DFT results

At the GGA-PBEsol level, Hf3Co6B3Si2Ge (Fmm2) shows a cell volume per atom of 12 A^3/atom.

At the GGA-PBEsol level, Be2Zn2STe3 (R3m) shows a computed min. direct gap of 0.721 eV.